Calculated properties

According to GGA-PBEsol, PbIrNb (F4̄3m) (remark: doubtful) has an ε_s of 34.
According to r²SCAN, Al₂Ga₂Sr₂TeS₇ (Cm) ([100] axis strained uniaxially by -1.2%) has an ε_s of 9.
At the GGA-PBEsol level, Ba2SrWO6 (Fm-3m) (on the lattice of Ba2SrSeO6) shows an ε_s of 82.
According to r²SCAN, AlZn₂AgSO₃ (Cm) has an ε_s of 10.
At the r²SCAN level, GaAlNa₂S₄ (I4̄2m) shows an ε_s of 11.
According to r²SCAN, ZnAl2SeTe3 (P1) (-0.75% uniaxial strain along [001]) has an ε_s of 9.
At the r²SCAN level, K₃HCl₂ (P3̄m1) ([112̄0] axis strained uniaxially by +1.5%) shows an ε_s of 6.
According to r²SCAN, Sr₄P₂BrI (R3̄m) has an ε_s of 11.
According to r²SCAN, Li2SiSe3 (Cc) (on the lattice of Li2SiS3) has an ε_s of 7.
According to r²SCAN+D4, MgCa₂N₂ (Cc) has an ε_s of 16.
According to r²SCAN, Cs3Rb2AgSb2 (R-3m) has an ε_s of 13.
According to GGA-PBEsol, VTl₃Se₄ (I4̄3m) (+4.5% (111) biaxial strain) has an ε_s of 25.
At the GGA-PBEsol level, Zn₄MgSeTe₄ (R3m) (remark: doubtful) shows an ε_s of 11.
According to r²SCAN, YSi₂TaS₈ (I4̄m2) has an ε_s of 19.
At the GGA-PBEsol level, ZnMgSiS₄ (Imma) (remark: doubtful) shows an ε_s of 19.
At the GGA-PBEsol level, Al₂Sc₂InYN₆ (Cm) shows an ε_s of 43.
At the r²SCAN level, HgGaAlTeS2Se (P1) shows an ε_s of 12.
At the GGA-PBEsol level, HgMg₃S₂Se₂ (Pmm2) shows an ε_s of 9.
According to GGA-PBEsol, AlInP₂ (P4̄m2) (-3% (100) biaxial strain) (remark: doubtful) has an ε_s of 12.
At the r²SCAN level, GaCu₂BTe₄ (I4̄) (remark: doubtful) shows an ε_s of 13.
According to GGA-PBEsol, AuAg₃CsRbAs₂ (Cm) (remark: doubtful) has an ε_s of 16.
At the r²SCAN+D3(BJ)-ATM level, Ca₃SrTe₃S (Amm2) shows an ε_s of 13.
According to r²SCAN, AlYLi₂SeS₃ (Pm) has an ε_s of 22.
According to r²SCAN+D3(BJ), SnC (P4₂/mnm) has an ε_s of 12.